DFT results

Task: estimate the PBE result for ordered Ge$_{0.25}$Si$_{0.75}$O$_2$ (#65).
Answer: formation energy per atom -2.35 eV per atom